Computed values

1. Zn$_{2}$Si$_{2}$AsP$_{3}$ (C2): DD-RSH-CAM with spin-orbit coupling calculated band gap 1.91 eV